First-principles data

Formula; System; Functional; Remark; Result
bilayer of ZrSSe (Se-Zr-S from the bottom) on PtSe2 in AbC AcB stacking; stacking listed bottom to top, anions in uppercase, layers strained to a common in-plane lattice constant; optB86b-vdW; not checked against measurements; "E_VBM − E_vac (top side) -5.595 eV; conduction-band minimum (CBM) measured from the upper-surface vacuum level -5.313 eV"
a bilayer of boron phosphide on WSSe (S-W-Se from the bottom) in AbA Ca stacking; sites lettered from the bottom, anions in capitals, strained to a common lattice; r2SCAN+rVV10; not checked against measurements; "VBM at K relative to the vacuum level above -5.130 eV; proportion of the valence-band-edge state localised in layer 1 from the bottom 84 %; proportion of the valence-band-edge state localised in layer 2 from the bottom 16 %; EC(K) − E_vac,top -4.219 eV; contribution of layer 1 from the bottom to the conduction band minimum 4 %; contribution of layer 2 from the bottom to the conduction band minimum 96 %"